formula  case  method  transition-state interatomic distance of the Te–Sb bond made in the reaction [angstrom]  transition-state interatomic distance of the C–Ga bond made in the reaction [angstrom]  R(Te-C) in the transition-state geometry, bond broken [angstrom]  minimum possible magnitude of the imaginary frequency at the saddle point [1/cm]
adsorbate-free GaSb(110)  reaction Te(C2H5)2(g) → TeC2H5* + C2H5* (dissociative adsorption; TeC2H5 goes to the Sb atom and C2H5 to the Ga atom) at two bonded surface atoms (bare Ga and bare Sb), 1.58 nm² cell  r²SCAN+rVV10  3.57  2.32  2.91  270